With PBE+D3(BJ), we obtain for intermetallic Ca$_{2}$Au$_{2}$Pb (No. 127) an electronic density of states near the Fermi level (within about 0.2 eV) of 0.392 states/eV per atom. Calculations on a thin (111)-oriented layer of intermetallic PdAl$_{2}$ (approximately 14 Å thick, with Ge on the outermost Al sites) with DFT (PBE) (remark: doubtful) yield an electronic density of states near the Fermi level (within about 0.2 eV) of 0.440 states/eV per atom. Calculations on the (110) surface of MnZnPd2 (Pmmm) (4.5 Å film) with DFT (PBE) yield an electronic density of states near the Fermi level (within about 0.2 eV) of 0.427 states/eV per atom, a spin polarisation near the Fermi level of -15.70 % and a maximum site-projected spin moment of 3.935 μB. With DFT (PBE), we obtain for HfTiGe$_{2}$Si$_{2}$ (No. 22) an electronic density of states near the Fermi level (within about 0.2 eV) of 0.349 states/eV per atom. Calculations on the (100) surface of LaIrGe3 (I4mm) (4.5 Å film) with r2SCAN meta-GGA yield an electronic density of states near the Fermi level (within about 0.2 eV) of 0.641 states/eV per atom. Calculations on a thin (311)-oriented layer of Sr (strontium) (around 8 Å in thickness) with DFT (PBE) yield an electronic density of states near the Fermi level (within about 0.2 eV) of 1.501 states/eV per atom. Calculations on chromium iron telluride (CrFeTe$_{2}$) (No. 164) with DFT (PBEsol) yield an electronic density of states near the Fermi level (within about 0.2 eV) of 0.477 states/eV per atom, a Fermi-surface average of v$_{F}$ of 3.809 10⁵ m/s, a spin polarisation near the Fermi level of 69.58 % and a maximum site-projected spin moment of 2.812 μB. Calculations on the (100) surface plane of intermetallic Ir$_{2}$Co (No. 71) (5.3 Å slab) with DFT (PBE) yield an electronic density of states near the Fermi level (within about 0.2 eV) of 1.423 states/eV per atom, a spin polarisation near the Fermi level of -14.37 % and a maximum site-projected spin moment of 1.691 μB. With r2SCAN meta-GGA, we obtain for the (100) surface plane of Ta$_{2}$W$_{2}$CN$_{3}$ (No. 44) (4.4 Å slab) an electronic density of states near the Fermi level (within about 0.2 eV) of 0.661 states/eV per atom. With DFT-LDA, we obtain for TiMoC (P3m1) an electronic density of states near the Fermi level (within about 0.2 eV) of 0.648 states/eV per atom and a Fermi-surface average of v$_{F}$ of 2.011 10⁵ m/s. With DFT-LDA, we obtain for the (010) surface plane of Ti$_{3}$CN$_{2}$ (No. 71) (6.3 Å slab) an electronic density of states near the Fermi level (within about 0.2 eV) of 0.306 states/eV per atom. With DFT (PBEsol), we obtain for titanium nickel silicide (TiNiSi$_{2}$) (No. 31) an electronic density of states near the Fermi level (within about 0.2 eV) of 0.370 states/eV per atom.